Computed values

r2SCAN gives an O atom (bonded to 1 In, 2 Ga and 1 Zn; 3.44 Å from the defect) at interstitial H (charge +1; as a hydroxyl; nearest metals Zn at 2.2 Å, Ga at 2.4 Å, In at 2.7 Å, Ga at 2.8 Å and In at 2.9 Å) in non-crystalline InGaZnO₄ (remark: such values missed their lab check; a learned potential made the glass) a quadrupole coupling C_Q of ¹⁷O of -2.45 MHz and a field-gradient asymmetry η of 0.32.
HSE06 on r2SCAN geometries gives an O atom (bonded to 3 In; to 3 In and 1 Zn without the defect; 2.50 Å from the defect) at an O vacancy holding two H (charge +2; as one H on metal and a hydroxyl; the missing O was bonded to 1 In, 1 Ga and 2 Zn; nearest metals Ga at 1.8 Å, Zn at 2.1 Å, In at 2.5 Å, Zn at 2.9 Å and Zn at 3.5 Å) in amorphous InGaZnO_x (In/Ga/Zn molar ratio 4/2/3) (remark: such values missed their lab check; a learned potential made the glass) a quadrupole coupling C_Q of ¹⁷O of 4.59 MHz.
r2SCAN predicts that an O atom (bonded to 4 In; 3.20 Å from the defect) at an O vacancy (charge 0; the missing O was bonded to 3 In; nearest metals In at 1.5 Å, In at 2.0 Å, In at 2.3 Å, In at 3.4 Å and In at 3.6 Å) in non-crystalline In₂O₃ (remark: such values missed their lab check; a learned potential made the glass; it may ionize in a larger cell) has a quadrupole coupling C_Q of ¹⁷O of 1.42 MHz and a field-gradient asymmetry η of 0.61.
HSE06 on r2SCAN geometries predicts that an O atom (bonded to 2 In, 1 Ga and 1 Zn; 3.46 Å from the defect) at interstitial H (charge +1; as a hydroxyl; nearest metals Ga at 2.4 Å, In at 2.5 Å, Ga at 2.5 Å, Zn at 2.6 Å and Ga at 2.9 Å) in amorphous InGaZnO_x (In/Ga/Zn molar ratio 2/2/1) (remark: such values missed their lab check; a learned potential made the glass) has a quadrupole coupling C_Q of ¹⁷O of 1.70 MHz.
HSE06 on r2SCAN geometries gives an O atom (bonded to 2 In and 1 Ga; 2.97 Å from the defect) at an O vacancy holding one H (charge -1; as H on metal; the missing O was bonded to 1 In, 1 Ga and 1 Zn; nearest metals In at 2.2 Å, In at 2.6 Å, Ga at 3.3 Å, Zn at 3.6 Å and Ga at 3.8 Å) in amorphous InGaZnO_x (In/Ga/Zn molar ratio 2/1/1) (remark: such values missed their lab check; a learned potential made the glass; it may ionize in a larger cell; metals trap two of the electrons, and in HSE06 such forms are almost never as stable as charge +1; includes a lasting rearrangement of the glass) a quadrupole coupling C_Q of ¹⁷O of 5.97 MHz.
r2SCAN with semicore states gives an O atom (bonded to 2 In and 1 Ga at 1.90 to 2.09 Å) in amorphous In-Ga-O with In:Ga = 3:1 (pristine, quenched model 2) (remark: such values missed their lab check; a learned potential made the glass) a quadrupole coupling C_Q of ¹⁷O of 5.41 MHz.
LAK on r2SCAN geometries gives an O atom (bonded to 3 Ga at 1.85 to 1.92 Å) in amorphous InGaZnO_x (In/Ga/Zn molar ratio 1/3/2) (pristine, quenched model 1) (remark: such values missed their lab check; a learned potential made the glass) a quadrupole coupling C_Q of ¹⁷O of 5.05 MHz.
r2SCAN predicts that an O atom (bonded to 4 In; 3.07 Å from the defect) at interstitial H (charge +1; as a hydroxyl; nearest metals In at 2.5 Å, In at 2.7 Å, In at 2.8 Å, In at 2.8 Å and In at 2.9 Å) in amorphous In-Zn oxide (In:Zn = 5:1) (remark: such values missed their lab check; a learned potential made the glass) has a quadrupole coupling C_Q of ¹⁷O of -2.25 MHz and a field-gradient asymmetry η of 0.56.
r2SCAN gives an O atom (bonded to 2 In, 1 Ga and 1 Zn; 2.50 Å from the defect) at interstitial H (charge -1; as H on metal; nearest metals Zn at 1.7 Å, Ga at 1.7 Å, Zn at 2.8 Å, Zn at 2.9 Å and Ga at 3.1 Å) in amorphous InGaZnO_x (In/Ga/Zn molar ratio 5/1/3) (remark: such values missed their lab check; a learned potential made the glass; usually not the lowest form at this charge; includes a lasting rearrangement of the glass) a quadrupole coupling C_Q of ¹⁷O of -2.62 MHz and a field-gradient asymmetry η of 0.58.